Computed values

Crystal  Space group  Case  Theory  Remark  Result
Pb4HgSe5  I4/mmm  -  WC  -  density of states within about 0.2 eV of the Fermi energy 0.072 states/eV per atom
C14H16Cl2N2O6  P-1  -  r2SCAN+D3(BJ)-ATM  doubtful  hole effective mass mh* harmonically averaged over directions 5.838 m₀
Ta-Ag-In compound Ta5AgIn4  P4/mmm, No. 123  -  DFT (PBEsol)  -  spectral reflectance at 589 nm 50.51 %; 589 nm refractive index 2.697; k at 589 nm 2.852; 193 nm refractive index 1.802; k at 193 nm 2.832
Y-Ta-Rh compound Y2Ta2Rh3  R-3m, No. 166  -  BEEF-vdW  -  density of states within about 0.2 eV of the Fermi energy 0.860 states/eV per atom
Cu4Ge2Se3S3  Pm  -  r2SCAN meta-GGA  -  density 4.744 g/cm³; mean nearest-neighbor separation 2.286 Å; unit-cell parameter a 5.332 Å; lattice constant b 3.662 Å; c 13.35 Å; cell angle beta (conventional cell) 100.3 degrees
Hf-Rh compound HfRh5  Cmmm, No. 65  +1.5% biaxial strain in the (100) plane  DFT (PBEsol)  -  V/N 14.7 Å³ per atom
Nb-Ru-Mo compound NbRu4Mo  C2/m, No. 12  -  DFT (PBEsol)  -  K0 282 GPa
TeOCl4  I4/m  -  DD-RSH-CAM  -  calculated energy gap 3.04 eV